DFT results

Ge2N2O (space group Cmc21), +2% uniaxial strain along [010] / GGA-PBEsol / maximum first-shell bond length around germanium: 1.842 Å / average transverse strain: -0.305 %